Compound, Space group, Case, Functional, G₀W₀ mean hole effective mass mh* [m_0]
KCaBi, P4/nmm, -, "G0W0 from r2SCAN, with spin-orbit coupling where it matters, averaged at 300 K, over all directions", 2.22
Zr3SnO8, P1, "start: r²SCAN, carriers: holes", "G0W0 from r2SCAN, with spin-orbit coupling where it matters, averaged at 300 K, over all directions", 3.13
CaSc2O4 (calcium scandate), Pnma, -, "G0W0 from r2SCAN, with spin-orbit coupling where it matters, averaged at 300 K, over all directions", 2.23
orthorhombic calcium hafnate, Pnma, -, "G0W0 from r2SCAN, with spin-orbit coupling where it matters, averaged at 300 K, over all directions", 1.65
Ba2Ca2Sb2S, I4/mmm, -, "G0W0 from r2SCAN, with spin-orbit coupling where it matters, averaged at 300 K, over all directions", 0.362
MgAl2GeN4, I-42m, -, "G0W0 from r2SCAN, with spin-orbit coupling where it matters, averaged at 300 K, over all directions", 1.78
Ba4Hf3TiO12, P4/mmm, -, "G0W0 from r2SCAN, with spin-orbit coupling where it matters, averaged at 300 K, over all directions", 1.77
zirconium nickel tin half-Heusler, -, -, "G0W0 from r2SCAN, with spin-orbit coupling where it matters, averaged at 300 K, over all directions", 1.095
K2HfO3, P6_3/mcm, -, "G0W0 from r2SCAN, with spin-orbit coupling where it matters, averaged at 300 K, over all directions", 2.47
KInTe2, I4/mcm, -, "G0W0 from r2SCAN, with spin-orbit coupling where it matters, averaged at 300 K, over all directions", 1.041
CaBi2Ta2O9 (calcium bismuth tantalate), Cmc2_1, -, "G0W0 from r2SCAN, with spin-orbit coupling where it matters, averaged at 300 K, over all directions", 4.73
lanthanum hafnate pyrochlore, -, -, "G0W0 from r2SCAN, with spin-orbit coupling where it matters, averaged at 300 K, over all directions", 2.00
MgGa2SnAs4, I-42m, -, "G0W0 from r2SCAN, with spin-orbit coupling where it matters, averaged at 300 K, over all directions", 0.47